HSE06 predicts that Cd2Hg2SSe3 (P3m1) has a formation enthalpy of -0.5 eV/atom.
MVS gives Mg2Zn3Se4Te (R3m) a CBM effective mass of 0.20 m₀.
WC gives yttrium lanthanum aluminum silicide (YLaAl2Si2) (P-3m1) a DOS within ~0.2 eV of EF of 0.254 states/eV per atom.
MACE-MPA-0 (machine-learned potential) gives Al2CO (R-3m) (+3% biaxial strain in the (11-20) plane) a lowest Γ-point phonon frequency excluding acoustic modes (imaginary reported as negative) of 99.12 cm-1.
PBEsol gives strontium rhodium arsenide (SrRh2As2) (P3221) (on the lattice of SrRh2P2) a lowest Γ-point phonon frequency excluding acoustic modes (imaginary reported as negative) of 82.64 cm-1.
HSE06 predicts that NiAs-type VS has a DOS within ~0.2 eV of EF of 0.597 states/eV per atom and a mean carrier speed at the Fermi energy of 4.477 10⁵ m/s.
GW (G0W0 from HSE06) predicts that rubidium barium tantalum oxide (RbBa2TaO5) (Immm) (-0.8% biaxial strain in the (010) plane) has a theoretical smallest valence-to-conduction band gap at the same k-point of 5.214 eV.
r²SCAN gives CaScPt2 intermetallic (Amm2) a mass density of 9.648 g/cm3, an average nearest-neighbor distance of 2.809 Å and a mean separation ⟨d⟩ between scandium and its 7 closest neighbors of 2.887 Å.
PBEsol gives Hg3Zn5S5Se3 (P3m1) a volume per atom of 23 Å³ per atom.
SG4 predicts that magnesium platinum silicide (Mg2Pt3Si) (R-3m) has a theoretical VBM–CBM gap of 0.0 eV.
PBEsol predicts that AlB2N3 (P63mc) (-0.5% biaxial strain in the (0001) plane) has a volume per atom of 7 Å³ per atom.
PBEsol gives praseodymium manganese silicide (PrMn2Si2) (I4/mmm) a net spin moment of 1.0 μ_B/atom.
HSE06 predicts that Li2AlBSe4 (I-4) (remark: without LO-TO splitting) has a maximum zone-center phonon frequency (no LO-TO splitting) of 582 cm-1.
rVV10 predicts that TiHfSSe3 (P3m1) has a lowest Γ-point phonon frequency excluding acoustic modes (imaginary reported as negative) of 24.91 cm-1.
rev-vdW-DF2 gives Cs3NaAuI2Cl (Pm) (remark: doubtful: it includes the strain energy of another functional's geometry) a formation enthalpy of -1.4 eV/atom.
r²SCAN gives calcium copper oxide (Ca3Cu2O5) (Immm) a cell length a of 3.215 Å, a cell length b of 3.800 Å, a length of lattice vector c of 19.79 Å, a mass density of 4.497 g/cm3, an average nearest-neighbor distance of 2.051 Å and a mean separation ⟨d⟩ between copper and its 4 closest neighbors of 1.916 Å.
r²SCAN predicts that RbCd2BO3BrCl (R3) has a formation enthalpy of -1.8 eV/atom.
r²SCAN predicts that calcium copper phosphide (CaCuP) (P63/mmc) has a volume per atom of 18 Å³ per atom.
r²SCAN predicts that In2AlNSb2 (P3m1) (at 6 GPa) has a cell length a of 4.023 Å, a length of lattice vector c of 10.17 Å, a mass density of 5.987 g/cm3, an average nearest-neighbor distance of 2.330 Å, a minimum first-shell coordination distance d_min of N of 1.840 Å and a first-shell N bond distance (max.) of 1.840 Å.
r²SCAN gives strontium scandium niobium oxide (Sr2ScNbO6) (R-3) (on the lattice of Sr2ScBiO6) a static dielectric constant ε0 of 112.
r²SCAN gives LaGaAl intermetallic (C2/m) a resistivity ρ at 300 K of 66 uOhm cm.
HSE06 predicts that Hf3WCN3 (Amm2) has a volume per atom of 11 Å³ per atom.
SevenNet-l3i5 (machine-learned potential) predicts that barium yttrium oxide (BaY2O4) (Fd-3m) has a polycrystalline shear modulus in the Voigt-Reuss-Hill approximation of 31.83 GPa, a Young's modulus E in the Hill approximation of 86.60 GPa, a VRH Poisson's ratio of 0.360, a polycrystalline longitudinal sound velocity of 5.426 km/s, a transverse wave speed cT in a polycrystalline solid of 2.537 km/s and a Debye temperature from elastic constants of 323.4 K. In the lab, BaY2O4 (orthorhombic, Pnma) shows a Young's modulus of 108 GPa.
HSE06 gives cesium calcium lanthanum chloride (CsCaLaCl6) (P312) (remark: doubtful: it includes the strain energy of another functional's geometry) a formation enthalpy of -2.5 eV/atom.